compound & case & method & remark & result \\
\hline
vacuum-separated ZrO$_{2}$ (010) slab containing 6 cation planes and constructed from the non-centrosymmetric orthorhombic structure (space group Pca2_1) & c is the polar axis, 3 O exchanged for 2 N, 1× per 27 Å² on each surface & r²SCAN+rVV10 & not checked against measurements & average metal–nitrogen bond distance for surface N bonded to 4 cations 2.13 Å; ⟨q$_{Bader}$⟩ of surface N_4c -1.68 e; average metal–oxygen bond distance for surface O bonded to 2 cations 2.03 Å; ⟨q$_{Bader}$⟩ of surface O_2c -1.31 e; average metal–oxygen bond distance for surface O bonded to 4 cations 2.20 Å; ⟨q$_{Bader}$⟩ of surface O_4c -1.38 e \\
vacuum-separated Hf$_{0.5}$Zr$_{0.5}$O$_{2}$ (110) slab containing 8 cation planes and constructed from the non-centrosymmetric orthorhombic structure (space group Pca2_1) & polar c axis, alternating Hf/Zr planes, 3 × (O → NH) per 37 Å² surface cell on each side & r²SCAN+rVV10 & not checked against measurements & mean bond length of N bound to 4 cations (inside the film) 2.15 Å; mean Bader charge of N bound to 4 cations (inside the film) -1.70 e \\